{"formula": "AgMg3Pd(PO4)3", "sg": "C2/c", "xc": "r²SCAN+rVV10", "magnetic moment [μB per atom]": 0.00}
{"formula": "InS4Sc2", "sg": "Fd-3m, No. 227", "xc": "r²SCAN", "magnetic moment [μB per atom]": 0.00}
{"formula": "As5Sn4Sr", "sg": "I4/m, No. 87", "xc": "r²SCAN", "magnetic moment [μB per atom]": 0.00}
{"formula": "Ta8CuSe2", "sg": "P-4m2", "xc": "r²SCAN", "magnetic moment [μB per atom]": 0.00}
{"formula": "C14 Laves phase Tc2Th", "xc": "r²SCAN", "magnetic moment [μB per atom]": 0.00}
{"formula": "CuMg30AlO32", "sg": "P4/mmm", "xc": "HSE06", "magnetic moment [μB per atom]": 0.00}
{"formula": "As2Cu2Zr", "sg": "P63/mmc, No. 194", "xc": "r²SCAN+rVV10", "magnetic moment [μB per atom]": 0.00}
{"formula": "F7Nb3", "sg": "Cmce, No. 64", "xc": "r²SCAN+rVV10", "magnetic moment [μB per atom]": 0.00}
{"formula": "Cl3Eu6F11", "sg": "Pm, No. 6", "xc": "r²SCAN", "remark": "the magnetic order is undecided", "magnetic moment [μB per atom]": 2.00}
{"formula": "CrMgN4Zn2", "sg": "I-42m, No. 121", "xc": "r²SCAN", "magnetic moment [μB per atom]": 0.00}
{"formula": "ordered Hg0.8Cd0.2Te0.2S0.8", "sg": "I-4, No. 82", "xc": "r²SCAN+rVV10", "magnetic moment [μB per atom]": 0.00}
{"formula": "AlC3La3", "sg": "Pmma, No. 51", "xc": "r²SCAN+rVV10", "magnetic moment [μB per atom]": 0.00}
{"formula": "AgO3Os", "sg": "F-43m, No. 216", "xc": "r²SCAN", "magnetic moment [μB per atom]": 0.00}
{"formula": "CuCdBeAlTe4", "sg": "I-4", "xc": "r²SCAN+rVV10", "magnetic moment [μB per atom]": 0.00}
{"formula": "AlBMo MAB phase", "xc": "r²SCAN", "magnetic moment [μB per atom]": 0.00}
{"formula": "Al5O6", "sg": "C2/m", "xc": "r²SCAN", "magnetic moment [μB per atom]": 0.00}
{"formula": "CMn2", "sg": "I4/m, No. 87", "xc": "r²SCAN", "magnetic moment [μB per atom]": 1.84}
{"formula": "BaCaH6Mg", "sg": "R3, No. 146", "xc": "r²SCAN", "magnetic moment [μB per atom]": 0.00}
{"formula": "IrN24P7Zn16", "sg": "Pm, No. 6", "xc": "r²SCANh", "magnetic moment [μB per atom]": 0.00}
{"formula": "P4Th3", "sg": "I-43d, No. 220", "xc": "r²SCAN", "magnetic moment [μB per atom]": 0.00}
{"formula": "pyrochlore Nd2O7Zr2", "xc": "r²SCAN", "remark": "4f moments left out", "magnetic moment [μB per atom]": 0.00}
{"formula": "Al2PI2Br", "sg": "I-42d", "xc": "r²SCAN", "magnetic moment [μB per atom]": 0.00}
{"formula": "C2Ta2Ti", "sg": "C2/c, No. 15", "xc": "r²SCAN", "magnetic moment [μB per atom]": 0.00}
{"formula": "C4Hf2Pb2SnZr4", "sg": "P-6m2, No. 187", "xc": "PBEsol", "magnetic moment [μB per atom]": 0.00}
{"formula": "L12 Co3Nb", "sg": "Pm-3m, No. 221", "xc": "r²SCAN", "magnetic moment [μB per atom]": 0.45, "observed": "Co3Nb (C15, Fd-3m): saturation moment per atom 0.128 μB"}
{"formula": "In32PbS31Sn8", "sg": "R3, No. 146", "xc": "HSEsol", "magnetic moment [μB per atom]": 0.00}
{"formula": "AcSn3", "sg": "Pm-3m, No. 221", "xc": "r²SCAN", "magnetic moment [μB per atom]": 0.00}
{"formula": "C5Cr6", "sg": "C2/m, No. 12", "xc": "r²SCAN", "magnetic moment [μB per atom]": 0.00}
{"formula": "CdLaNi4", "sg": "F-43m, No. 216", "xc": "r²SCAN", "magnetic moment [μB per atom]": 0.13}
{"formula": "Al35BN36", "sg": "P3m1, No. 156", "xc": "r²SCAN", "magnetic moment [μB per atom]": 0.00}
{"formula": "CsN36Nb5Si18W4", "sg": "P-6, No. 174", "xc": "r²SCAN", "magnetic moment [μB per atom]": 0.01}
{"formula": "B4C36Sc15Zr21", "sg": "P4/mmm, No. 123", "xc": "r²SCAN", "magnetic moment [μB per atom]": 0.00}